{"compound": "double perovskite PtCoLa₂O₆", "method": "HSE06", "calculated band gap [eV]": 2.98}
{"compound": "Co₂AgCu₃Ca₄O₄S₄", "space_group": "No. 21", "method": "PBEsol", "mean distance from Ag to its 8 nearest neighbours [Å]": 2.595}
{"compound": "Pd-Ni compound PdNi₃", "space_group": "No. 166", "system": "(11-20)-oriented surface, 6.4 Å thick", "method": "HSE06", "net magnetic moment [μB/atom]": 0.79}
{"compound": "Nb5Ir4Pd", "space_group": "P4/mmm", "method": "HSE06", "calculated band gap [eV]": 0.00}